DFT results

Q: What does rev-vdW-DF2 give for the reaction Hf(HN(CH3)2)(N(CH3)2)(NH2)* → Hf(N(CH3)2)(NH2)* + HN(CH3)2* on Hf/N-terminated HfN(100) (remark: the barrier may be too low, as DFT didn't follow the whole path)?
A: The Hf-N bond length in the transition state (breaking bond) is 3.36 angstrom, the imaginary frequency of the transition state (magnitude, rigid slab) is 45 cm-1, the q_ads(TS), net Bader charge is -0.30 e and the change in forward activation energy on including zero-point energy is -0.06 eV.